Calculated properties

Within RPBE//rev-vdW-DF2, the reaction acac* → CH3C(CH)O* + CH3CO* on Mo(110) (acac: acetylacetonate) (remark: not checked against measurements) is found to have a surface reaction energy ΔE, each adsorbate in its own cell of -0.47 eV.